{"compound": "cubic CaF₂(110)/cubic CdSe(110)", "method": "r2SCAN+rVV10 with HSE06 band edges", "barrier height for holes going from CaF₂ to CdSe [eV]": -3.63, "barrier height for electrons going from CdSe to CaF₂ [eV]": 4.48}
{"compound": "monoclinic VS₄(010)/hexagonal BN(0001) stack", "method": "r2SCAN+rVV10", "interfacial work of separation [J m-2]": 0.24, "minimum interfacial distance [Å]": 2.94, "interface dipole Δ [eV]": 0.19}
{"compound": "Ta₂Co/GaN(0001) contact", "method": "r2SCAN", "interface energy [J m-2]": 0.87}
{"compound": "tetragonal Pt₂Si(101)/trigonal HfS₂(0001) stack", "method": "r2SCAN+rVV10", "remark": "this method failed a lab check: work of separation", "interfacial work of separation [J m-2]": 0.59}
{"compound": "R-3m Ba3Nb2O8(01-15) on P-3m1 SrMg2Bi2(10-11)", "method": "r2SCAN+rVV10", "interfacial work of separation [J m-2]": 0.77, "minimum interfacial distance [Å]": 1.95, "interface dipole Δ [eV]": -0.59}
{"compound": "cubic NiAl(110)/hexagonal InGaO₃(112̄0) stack", "method": "r2SCAN+rVV10", "remark": "this method failed a lab check: work of separation", "interfacial work of separation [J m-2]": 1.82}
{"compound": "CuAu(101) on top of C(0001) (graphite structure)", "method": "r2SCAN+rVV10", "interfacial distance [Å]": 3.43}
{"compound": "Re(0001) on top of Sr-terminated SrSnO₃(010) (orthorhombic perovskite structure)", "method": "r2SCAN+rVV10 with HSE06 band edges", "barrier height Φ_Bn [eV]": 0.04}
{"compound": "RhO₂/F-terminated diamond(111) contact", "method": "r2SCAN with HSE06 band edges", "remark": "this method failed its lab check", "barrier height Φ_Bn [eV]": 3.27, "barrier height Φ_Bp [eV]": 2.03}
{"compound": "cubic YN(100)/tetragonal Sr₄P₂O(001) stack", "method": "r2SCAN+rVV10", "interfacial work of separation [J m-2]": 0.65, "minimum interfacial distance [Å]": 2.72, "interface dipole Δ [eV]": -0.28}
{"compound": "P63/mmc Tb(0001) on P3121 BiPO4(10-10)", "method": "r2SCAN+rVV10", "minimum interfacial distance [Å]": 2.19}
{"compound": "cubic NaF(100)/rhombohedral GaF₃(011̄2)", "method": "r2SCAN+rVV10 with HSE06 band edges", "barrier height for holes going from NaF to GaF₃ [eV]": 4.95, "barrier height for electrons going from GaF₃ to NaF [eV]": 6.03}